Computed values

- tetragonal PtAu4 [#87], under biaxial strain of +1.5% in the (100) plane, other dimensions fixed: EAM (force field) min. optical phonon freq. at Γ (imag. as negative) 50.49 cm-1